Calculated properties

[harmonic transition-state theory on rev-vdW-DF2] the reaction Ru(EtCp)(dmpd)* + O* → Ru(CH3C(CH2)CHC(CH2)CH2)(EtCp)* + OH* on Ru(10-15) precovered with 5.9 O per nm², 1.69 nm² cell, dmpd: 2,4-dimethylpentadienyl (remark: this method missed its lab check on clean surfaces' barriers; the layer rearranges into a higher form than its reference, and a lower one may exist; the barrier may be far too high, as the path may not begin at the reactant's lowest pose; the search may have missed a lower arrangement of the layer; may be too fast, as any rise to the separated fragments isn't counted): common logarithm of the rate constant of the forward reaction in s⁻¹ per site, at 200 °C and unit coverages = -9.9, common logarithm of the rate constant of the forward reaction in s⁻¹ per site, at 300 °C and unit coverages = -6.1, common logarithm of the rate constant of the forward reaction in s⁻¹ per site, at 400 °C and unit coverages = -3.4
[harmonic transition-state theory on r2SCAN+rVV10//rev-vdW-DF2] N2H4* + Cl* → NH2NH* + HCl* on Mo(110) (5.3 Cl/nm² precoverage), cell cross-section 1.12 nm^2 (remark: the same calculation in rev-vdW-DF2 missed its lab check on clean surfaces' barriers; the layer rearranges into a higher form than its reference, and a lower one may exist): common logarithm of the rate constant of the forward reaction in s⁻¹ per site, at 200 °C and unit coverages = -1.7, common logarithm of the rate constant of the forward reaction in s⁻¹ per site, at 300 °C and unit coverages = 1.0, common logarithm of the rate constant of the forward reaction in s⁻¹ per site, at 400 °C and unit coverages = 3.0